1. Na2Pb3HfS6 in C2/m: r2SCAN shifted to the HSE06 gap refractive index at 589 nm for light polarized along b 2.98, RI at 589 nm (vibration direction 5° from a) 3.03, refractive index approximately perpendicular to (001) at a wavelength of 589 nm 3.30